At the DFT-PBE level, MgPd (Pm-3m) (on the lattice of MgAg) (remark: doubtful) shows a ⟨v_F⟩ of 6.482 10⁵ m/s.